DFT results

Calculations on Ge1 Mg2 O8 Sn2 (space group C2) with r2SCAN meta-GGA yield a mean electronic relative permittivity of 3.407 and a long-wavelength refractive index (mean over directions) of 1.846. With DFT (PBEsol), we obtain for Pb3 S4 Sr1 (space group R$\bar{3}$m) (remark: doubtful) a mean electronic relative permittivity of 10.87 and a long-wavelength refractive index (mean over directions) of 3.297. With DFT (PBEsol), we obtain for Be4 K1 Li2 Na1 Sb4 (space group C2/m) (remark: doubtful) a mean electronic relative permittivity of 10.32 and a long-wavelength refractive index (mean over directions) of 3.212. With r2SCAN meta-GGA, we obtain for Au3 C6 K1 Na2 (space group C2/m) a mean electronic relative permittivity of 4.367 and a long-wavelength refractive index (mean over directions) of 2.090. Calculations on NaAlPH (space group P63mc) with AM05 yield a mean electronic relative permittivity of 5.858, a long-wavelength refractive index (mean over directions) of 2.420 and a birefringence (extraordinary less ordinary index) of -0.407. With r2SCAN+D3(BJ), we obtain for As1 Cd1 Sc1 Se1 (space group R3m) a mean electronic relative permittivity of 7.099, a long-wavelength refractive index (mean over directions) of 2.664 and a birefringence (extraordinary less ordinary index) of 0.131. Calculations on Ag1 Al1 Ge1 S3 Se1 (space group P1) with r2SCAN meta-GGA yield a mean electronic relative permittivity of 5.947 and a long-wavelength refractive index (mean over directions) of 2.439. Calculations on Ba6 O3 Se5 Zr1 (space group Fmm2) with r2SCAN+D3(BJ)-ATM yield a mean electronic relative permittivity of 4.696 and a long-wavelength refractive index (mean over directions) of 2.167. Calculations on Al3 As1 B1 P3 (space group Pmm2) with r2SCAN meta-GGA (remark: doubtful) yield a mean electronic relative permittivity of 8.535 and a long-wavelength refractive index (mean over directions) of 2.921. With AM05, we obtain for KBaSb (space group F-43m) a mean electronic relative permittivity of 6.142, a long-wavelength refractive index (mean over directions) of 2.478 and a birefringence (extraordinary less ordinary index) of 0.000. With r2SCAN meta-GGA, we obtain for FrCs2K3Br6 (space group C2/m) a mean electronic relative permittivity of 2.487 and a long-wavelength refractive index (mean over directions) of 1.577. Calculations on Ba3 O8 Ta2 (space group R$\bar{3}$m) with r2SCAN+D3(BJ)-ATM yield a mean electronic relative permittivity of 3.463, a long-wavelength refractive index (mean over directions) of 1.861 and a birefringence (extraordinary less ordinary index) of 0.031. Calculations on Al1 Ca1 Ga1 Te4 (space group Ama2) with r2SCAN meta-GGA (remark: doubtful) yield a mean electronic relative permittivity of 7.696 and a long-wavelength refractive index (mean over directions) of 2.774. With r2SCAN meta-GGA, we obtain for Ga2 S1 Te2 (space group Cc) a mean electronic relative permittivity of 7.485 and a long-wavelength refractive index (mean over directions) of 2.736. Calculations on Cd2 Pb1 Se1 Sn1 Te3 (space group Pm) with DFT (PBEsol) (remark: doubtful) yield a mean electronic relative permittivity of 12.30 and a long-wavelength refractive index (mean over directions) of 3.506. With r2SCAN+D3(BJ)-ATM, we obtain for SrZn2F6 (space group P-31m) (-1% uniaxial strain along [1-100]) a mean electronic relative permittivity of 2.183 and a long-wavelength refractive index (mean over directions) of 1.478. Calculations on Ba4 S5 Se3 Si2 (space group P1) with r2SCAN+D3(BJ)-ATM yield a mean electronic relative permittivity of 4.803 and a long-wavelength refractive index (mean over directions) of 2.192. With HLE16, we obtain for Ga1 In1 S1 Se1 (space group Pm) (remark: doubtful) a mean electronic relative permittivity of 5.734 and a long-wavelength refractive index (mean over directions) of 2.395. With DFT (PBEsol), we obtain for Br2 Cs1 Rb1 (space group P$\bar{3}$m1) (superlattice with a 2 + 2 repeat) a mean electronic relative permittivity of 2.648, a long-wavelength refractive index (mean over directions) of 1.627 and a birefringence (extraordinary less ordinary index) of 0.040. With r2SCAN+D3(BJ), we obtain for Ag1 Ga2 Li1 Te4 (space group I$\bar{4}$2m) (remark: doubtful) a mean electronic relative permittivity of 8.333 and a long-wavelength refractive index (mean over directions) of 2.887. Calculations on Ba1 F6 Ti1 (space group R$\bar{3}$m) (+2.4% [11$\bar{2}$0] uniaxial strain, lateral dimensions fixed) with r2SCAN meta-GGA yield a mean electronic relative permittivity of 2.495 and a long-wavelength refractive index (mean over directions) of 1.579. Calculations on AgAuTlBiCl6 (space group R3) with r2SCAN meta-GGA yield a mean electronic relative permittivity of 4.048 and a long-wavelength refractive index (mean over directions) of 2.012. Calculations on Li1 Nb1 O8 Ta2 (space group C2) with r2SCAN meta-GGA yield a mean electronic relative permittivity of 4.865 and a long-wavelength refractive index (mean over directions) of 2.206. Calculations on Bi1 Ca2 O6 Sb1 (space group R3) with r2SCAN meta-GGA yield a mean electronic relative permittivity of 4.464, a long-wavelength refractive index (mean over directions) of 2.113 and a birefringence (extraordinary less ordinary index) of -0.010. With r2SCAN+D3(BJ), we obtain for Cl6 Cs1 In1 K1 Lu1 (space group R3) a mean electronic relative permittivity of 2.913, a long-wavelength refractive index (mean over directions) of 1.707 and a birefringence (extraordinary less ordinary index) of -0.028. With DFT (PBEsol), we obtain for As2 Si1 Sr1 (space group I$\bar{4}$2d) (remark: doubtful) a mean electronic relative permittivity of 11.68 and a long-wavelength refractive index (mean over directions) of 3.417. As measured, Hf1 Se2 (P-3m1) has an electronic permittivity of 8.05 (in the basal plane, infrared reflectivity) and a refractive index of 2.84 (at 589 nm, only one index listed). Calculations on Hf1 Se2 (space group Pbca) with r2SCAN meta-GGA (remark: doubtful) yield a mean electronic relative permittivity of 12.05 and a long-wavelength refractive index (mean over directions) of 3.471. Calculations on In2 Te5 (space group I4/m) with DFT (PBEsol) (remark: doubtful) yield a mean electronic relative permittivity of 16.13 and a long-wavelength refractive index (mean over directions) of 4.017. Calculations on Ga1 O12 Sc6 Y1 (space group R$\bar{3}$) with DFT (PBEsol) yield a mean electronic relative permittivity of 4.547, a long-wavelength refractive index (mean over directions) of 2.132 and a birefringence (extraordinary less ordinary index) of -0.012. Calculations on Cu1 Rb1 Te1 (space group P6$_3$/mmc) with DFT (PBEsol) (remark: doubtful) yield a mean electronic relative permittivity of 8.975, a mean lattice thermal conductivity at 300 K of 2.558 W/(m K), a lattice thermal conductivity across the c axis at 300 K of 3.204 W/(m K), a lattice thermal conductivity along the c axis at 300 K of 1.267 W/(m K), a mean lattice thermal conductivity at 300 K with a single isotope of each element of 2.590 W/(m K) and a long-wavelength refractive index (mean over directions) of 2.996. Calculations on Cs1 Na1 O4 Os1 (space group I$\bar{4}$) (-1% (100) biaxial strain) with DFT (PBEsol) (remark: doubtful) yield a mean electronic relative permittivity of 2.653 and a long-wavelength refractive index (mean over directions) of 1.629. With r2SCAN meta-GGA, we obtain for Cu2 La1 S4 Y1 (space group P$\bar{3}$m1) a mean electronic relative permittivity of 5.101, a long-wavelength refractive index (mean over directions) of 2.259 and a birefringence (extraordinary less ordinary index) of 0.193.